{"compound": "intermetallic CoPtNi", "space_group": "Imm2", "method": "vdW-DF-cx", "density of states within about 0.2 eV of the Fermi level [states/eV per atom]": 0.954, "mean Fermi velocity [10⁵ m/s]": 3.228, "spin polarisation near the Fermi level [%]": -60.75, "largest spin moment on one atom [μB]": 1.796}
{"compound": "BaCdF2Cl2", "space_group": "R-3m", "method": "DFT-PBEsol", "remark": "without LO-TO splitting", "top optical phonon [cm⁻¹]": 323}